First-principles data

With MACE-MPA-0 (machine-learned potential), we obtain for B3N2P (Imm2) (+3.6% biaxial strain in the (100) plane) (remark: doubtful: it relaxed to a cell whose proportions differ from the given one's by over 8%) an energy relative to the unstrained cell of 34.20 meV/atom and a mean in-plane stress, positive in tension of 18.98 GPa.

With EAM (force field), we obtain for MoTa2W4 (R-3m) (-0.8% uniaxial strain along [0001]) an energy relative to the unstrained cell of 1.089 meV/atom and a uniaxial stress, positive in tension of -2.691 GPa.

Calculations on Bi3SbSe2Te4 (R3m) (+1.5% uniaxial strain along [1-100], other dimensions held) with r2SCAN+D3(BJ) yield an energy relative to the unstrained cell of 1.674 meV/atom and a uniaxial stress, positive in tension of 1.100 GPa.

With rVV10, we obtain for SnSb2Te4 (R-3m) (-0.5% uniaxial strain along [1-100]) an energy relative to the unstrained cell of 0.130 meV/atom and a uniaxial stress, positive in tension of -0.240 GPa.

Calculations on Co3TaTi4 (P4/mmm) (-0.8% uniaxial strain along [110]) with EAM (force field) yield an energy relative to the unstrained cell of 0.139 meV/atom and a uniaxial stress, positive in tension of -0.375 GPa.

Calculations on Y2C3N6 (C2/m) (+2.4% biaxial strain in the (001) plane, other dimensions held) with DFT-r2SCAN yield an energy relative to the unstrained cell of 8.838 meV/atom and a mean in-plane stress, positive in tension of 4.389 GPa.

With PET-MAD-S 1.6 (machine-learned potential), we obtain for As4CdSi2Zn (I-4) (+2% biaxial strain in the (100) plane) an energy relative to the unstrained cell of 5.452 meV/atom and a mean in-plane stress, positive in tension of 1.872 GPa.

Calculations on AuLaSn (P63mc) (+1% biaxial strain in the (0001) plane) with DFT-r2SCAN yield an energy relative to the unstrained cell of 2.001 meV/atom and a mean in-plane stress, positive in tension of 1.210 GPa.

Calculations on L21 Fe2MnSi (+1.6% biaxial strain in the (110) plane, other dimensions held) with PET-OMat-S (machine-learned potential) yield an energy relative to the unstrained cell of 10.54 meV/atom and a mean in-plane stress, positive in tension of 9.241 GPa.

Calculations on Al4As3GaN2 (R3m) (+1.5% biaxial strain in the (0001) plane, other dimensions held) with PET-MAD-S 1.6 (machine-learned potential) yield an energy relative to the unstrained cell of 4.860 meV/atom and a mean in-plane stress, positive in tension of 2.889 GPa.

With DFT-PBEsol, we obtain for K2NiF4-type Ca2O4Si (I4/mmm) (+2.4% uniaxial strain along [110], other dimensions held) an energy relative to the unstrained cell of 5.830 meV/atom and a uniaxial stress, positive in tension of 7.172 GPa.

With TM, we obtain for Hf4PtPd (P4/mmm) (+2.4% uniaxial strain along [001], other dimensions held) (remark: doubtful) an energy relative to the unstrained cell of 5.921 meV/atom.

With MACE-MPA-0 (machine-learned potential), we obtain for AlGaO2S2Zn (C2) (+2% biaxial strain in the (001) plane, other dimensions held) an energy relative to the unstrained cell of 6.572 meV/atom and a mean in-plane stress, positive in tension of 2.918 GPa.

With MACE-MPA-0 (machine-learned potential), we obtain for AsGaInN (R3m) (-2% biaxial strain in the (0001) plane) an energy relative to the unstrained cell of 5.529 meV/atom and a mean in-plane stress, positive in tension of -2.240 GPa.

Calculations on open-framework Si (Si24) (+1% biaxial strain in the (010) plane, other dimensions held) with EDIP (force field) yield an energy relative to the unstrained cell of 2.561 meV/atom and a mean in-plane stress, positive in tension of 1.818 GPa.

Calculations on rutile SnO2 (P42/mnm) (+1% biaxial strain in the (100) plane) with DFT-r2SCAN yield an energy relative to the unstrained cell of 2.000 meV/atom and a mean in-plane stress, positive in tension of 2.834 GPa.